When a ferroelectric Pca2_1 ZrO₂(001) film sandwiched between Ti-terminated TiN(111) electrodes under short-circuit conditions (8 cation planes thick, rock-salt TiN strained to fit the film, abrupt single-domain model, polarization counted from cubic fluorite, with 1/2 O removed for each outermost cation at its top interface) is calculated with RPBE on r²SCAN+rVV10 geometries (remark: not checked against measurements; a band edge is near the Fermi level in r2SCAN+rVV10, so carriers may spill into the film; electrons in the film probably pin an interface's barrier), the difference between the polarities in the two interfaces' mean electron barrier (polarized up minus down) is -0.16 eV.

When a polar Pca2_1 Hf₀.₅Zr₀.₅O₂(111) slab between the (0001) faces of two ruthenium electrodes shorted together (6 cation planes thick, ordered alloy, hcp Ru strained to fit the film, abrupt single-domain model, polarization counted from cubic fluorite, with Zn in place of all the outermost cations and 1 O removed for each outermost cation at its top interface) is calculated with r²SCAN+rVV10 (remark: not checked against measurements), the difference between the polarities in the two interfaces' mean electron barrier (polarized up minus down) is -0.24 eV, the energy difference between the polarities (polarized up minus down) is -0.40 J/m² and the voltage on the top electrode that makes both polarities equally stable (to first order) is 0.64 V.